| Crystal | Space group | Theory | Result |
|---|---|---|---|
| cubic ordered IrGa$_{0.5}$Al$_{0.5}$ | #225 | r2SCAN | per-atom electron population of the occupied Al(3p) states 2.1; centroid of the occupied Al 3p PDOS (E$_{F}$ = 0) -5.89 eV |
| Cr2Ni9Cu | P4/mmm | r2SCAN | d$_{NN}$(Ni–Cu) 2.48 angstrom; shortest Ni–Ni distance 2.48 angstrom; d$_{NN}$(Cr–Ni) 2.49 angstrom |